reaction AlH3(N(CH3)3)* → AlH3* + N(CH3)3* on Mo(110) precovered with 5.3 I per nm², slab area 1.12 × 10⁻¹⁴ cm² per cell by harmonic transition-state theory on rev-vdW-DF2 (remark: this method missed its lab check on clean surfaces' barriers; the layer rearranges into a higher form than its reference, and a lower one may exist; no saddle, and the path may rise further; may be too fast, as any rise to the separated fragments isn't counted) -> common logarithm of the reaction probability per surface collision from the gas phase at 300 °C, layer blocking not included 0.0
reaction Ir(C2H4)2(Cp)* → Ir(C2H4)2* + (Cp)* on Ir(211) precovered with 7.7 O per nm², slab area 1.82 × 10⁻¹⁴ cm² per cell by harmonic transition-state theory on rev-vdW-DF2 (remark: this method missed its lab check on clean surfaces' barriers; the barrier may be too high, as the path starts above the reactants' lowest state; a lower path may have been missed; any barrier to entering the layer is left out; DFT didn't follow the whole path; may be too fast, as any rise to the separated fragments isn't counted) -> common logarithm of the reaction probability per surface collision from the gas phase at 300 °C, layer blocking not included -0.6
the reaction SiH3CH3* → SiH2CH3* + H* on Si-terminated C54-TiSi2(111) precovered with 1.7 C6H6 per nm², 1.82 nm² cell by harmonic transition-state theory on rev-vdW-DF2 (remark: this method missed its lab check on clean surfaces' barriers; any barrier to entering the layer is left out) -> common logarithm of the reaction probability per surface collision from the gas phase at 300 °C, layer blocking not included -0.6
reaction SiH3Cl* → SiH3* + Cl* on Si-terminated MnP-type RhSi(011) (axes b < a < c) precovered with 10.1 F per nm², slab area 1.58 × 10⁻¹⁴ cm² per cell by harmonic transition-state theory on RPBE//rev-vdW-DF2 (remark: the layer has a lower arrangement that the search missed; the barrier may be too high, as the path starts above the reactants' lowest state; the surface itself rearranges; counts from the reactant's rearranged layer; the top may be too high, as its layer is in a higher form than the reactant's; may include a further rebuilding of the surface; a lower path, on which other bonds change too, may exist; DFT didn't follow the whole path) -> common logarithm of the reaction probability per surface collision from the gas phase at 300 °C, layer blocking not included -39.6
Co(CH2CHCH2)(CO)3* → Co(CO)3* + CH2CHCH2* on N(CH3)2-precovered (2.6 nm⁻²) Co/Si-terminated CoSi(100), slab area 1.56 × 10⁻¹⁴ cm² per cell by harmonic transition-state theory on r²SCAN+rVV10//rev-vdW-DF2 (remark: the same calculation in rev-vdW-DF2 missed its lab check on clean surfaces' barriers; the path may rise further; only an estimate, as no saddle converged; the slab's lower magnetic state isn't used; may be too fast, as any rise to the separated fragments isn't counted; further bonds break past the saddle) -> common logarithm of the reaction probability per surface collision from the gas phase at 300 °C, layer blocking not included 0.0
transfer of one hydrogen atom from HCOOH* to the surface, leaving COOH*, on Ru(10-15) initially covered with 1.8 EtCp groups/nm², slab area 1.69 × 10⁻¹⁴ cm² per cell by harmonic transition-state theory on RPBE//rev-vdW-DF2 (remark: any barrier to entering the layer is left out; the saddle is mainly another motion than the bond's breaking) -> common logarithm of the reaction probability per surface collision from the gas phase at 300 °C, layer blocking not included -1.6
RhF6* → RhF5* + F* on Rh(111) precovered with 7.9 CO/nm², slab area 1.01 × 10⁻¹⁴ cm² per cell by harmonic transition-state theory on optB88-vdW//rev-vdW-DF2 (remark: the same calculation in rev-vdW-DF2 missed its lab check on clean surfaces' barriers; any barrier to entering the layer is left out; may be too fast, as any rise to the separated fragments isn't counted) -> common logarithm of the reaction probability per surface collision from the gas phase at 300 °C, layer blocking not included 0.0
AlI3* → AlI2* + I* on Al/Ni-terminated NiAl(110) with 8.5 preadsorbed CO per nm², slab area 0.94 × 10⁻¹⁴ cm² per cell by harmonic transition-state theory on RPBE//rev-vdW-DF2 (remark: any barrier to entering the layer is left out; may be too fast, as any rise to the separated fragments isn't counted) -> common logarithm of the reaction probability per surface collision from the gas phase at 300 °C, layer blocking not included -23.6
the reaction Ni(CH2CHCH2)2* → Ni(CH2CHCH2)* + CH2CHCH2* on Ni-terminated δ-Ni2Si(100) (axes b < a < c) precovered with 4.8 I per nm², 1.05 nm² cell by harmonic transition-state theory on optB88-vdW//rev-vdW-DF2 (remark: the same calculation in rev-vdW-DF2 missed its lab check on clean surfaces' barriers; the layer rearranges into a higher form than its reference, and a lower one may exist; may be too fast, as any rise to the separated fragments isn't counted) -> common logarithm of the reaction probability per surface collision from the gas phase at 300 °C, layer blocking not included -1.2
Co(CO)3(NO)* → Co(CO)2(NO)* + CO* on C2H5-precovered (3.3 nm⁻²) Al/Co-terminated CoAl(110), slab area 0.91 × 10⁻¹⁴ cm² per cell by harmonic transition-state theory on r²SCAN+rVV10//rev-vdW-DF2 (remark: the same calculation in rev-vdW-DF2 missed its lab check on clean surfaces' barriers; the saddle has no imaginary mode on a rigid slab; the slab's lower magnetic state isn't used; may be too fast, as any rise to the separated fragments isn't counted; further bonds break past the saddle) -> common logarithm of the reaction probability per surface collision from the gas phase at 300 °C, layer blocking not included 0.0
reaction SiH2Cl2* → SiHCl2* + H* on Si-terminated PtSi(011) (axes b < a < c) precovered with 17.7 Pt per nm², slab area 1.58 × 10⁻¹⁴ cm² per cell by harmonic transition-state theory on r²SCAN+rVV10//rev-vdW-DF2 (remark: the same calculation in rev-vdW-DF2 missed its lab check on clean surfaces' barriers) -> log10 of the reactive sticking coefficient at 300 °C 0.0
CO2* → CO* + O* elementary reaction on Si-terminated Mo3Si ((110) facet) with an O precoverage of 17.0 per nm², slab area 1.35 × 10⁻¹⁴ cm² per cell by harmonic transition-state theory on rev-vdW-DF2 (remark: this method missed its lab check on clean surfaces' barriers; the layer has a lower arrangement that the search missed; the surface itself rearranges; counts from the reactant's rearranged layer; the top may be too high, as its layer is in a higher form than the reactant's; the search may have missed a lower arrangement of the layer; may include a further rebuilding of the surface) -> common logarithm of the reaction probability per surface collision from the gas phase at 300 °C, layer blocking not included -14.4